DFT results

Formula, Space group, Case, Theory, Remark, Average Fermi velocity [×10⁵ m/s]
Ni2CuSb, Fm-3m, r2SCAN structure, r2SCAN, the lattice has imaginary phonons at 295 K in one or more functionals, 6.93
PdBi, "P21/c, #14", "r2SCAN cell and atomic positions, with b > c > a", LAK, -, 7.23
CrB-type HfAl, "Cmcm, #63", "r2SCAN cell and atomic positions, with b > c > a", PBEsol, -, 5.50
WP2, "C2/m, #12", "r²SCAN geometry, b < c < a setting", LAK, -, 4.55
Ca3Cu2Al7, "R-3m, #166", r2SCAN-relaxed structure, LAK, -, 7.30
La5Pb3As, P63/mcm, r2SCAN structure, r2SCAN, "its Fermi surface is small, so slight doping could change this greatly", 2.05
LaCoAl4, "Pmma, #51", "r²SCAN geometry, b < c < a setting", LAK, -, 3.91
BaZn2Si2, "I4/mmm, #139", r2SCAN-relaxed structure, LAK, -, 8.71
CsCl-type LiAg, "Pm-3m, #221", r2SCAN-relaxed structure, LAK, -, 11.9
Pt2Al3, "P-3m1, #164", r2SCAN-relaxed structure, HSE06, -, 11.9
B2 ZrRu, Pm-3m, r2SCAN structure, HSE06, -, 9.15
Y2AlGe3, Pnma, "r2SCAN structure, axes b < a < c", HSE06, -, 5.43
SnTa3S6, "P63/mcm, #193", r2SCAN-relaxed structure, PBEsol, -, 4.13
HfI3, P63/mcm, r2SCAN structure, r2SCAN, "without dispersion, so weakly bound layers or chains may lie too far apart", 6.96
Ni3In2S2, "R-3m, #166", r2SCAN-relaxed structure, r2SCAN+SOC, -, 4.08
Re2N, "P63/mmc, #194", r2SCAN-relaxed structure, r2SCAN, -, 6.55
γ2′-AuCd, -, "DFT-r2SCAN optimised structure, b_0 < a_0 < c_0", LAK, -, 15.3
β-YAl3, -, r2SCAN-relaxed structure, LAK, -, 6.93
LaRhIn, "P-62m, #189", r2SCAN-relaxed structure, PBEsol, -, 3.53
TaSe3, "P21/m, #11", "DFT-r2SCAN optimised structure, b_0 < a_0 < c_0", HSE06, "without dispersion, so weakly bound layers or chains may lie too far apart; its Fermi surface is small, so slight doping could change this greatly", 2.29
LaRu4B4, P42/n, r2SCAN structure, LAK, -, 2.06
TaReSi, "P-62m, #189", r2SCAN-relaxed structure, r2SCAN+SOC, -, 2.74
Au3In, Pmmn, "r2SCAN structure, axes a < c < b", HSE06, -, 14.8
Mg4Ir7As6, "Im-3m, #229", r2SCAN-relaxed structure, PBEsol, -, 4.04